Simulation summary

Crystal; Functional; Remark; Thermochemical onset at 0 K [eV]
electron-impact fragmentation of NbO(NH2)2 gas into the cation Nb(NH2)2⁺ and the atomic anion O⁻; r2SCAN-D4//ωB97X-D3(BJ); not checked against measurements; 12.69
gas-phase ion-pair dissociation e⁻ + Ga(GeH3)Cl2 → Ga(GeH3)Cl⁺ (rearranged) + Cl⁻ + e⁻; ωB97M-V//ωB97X-D3(BJ); not checked against measurements; 6.86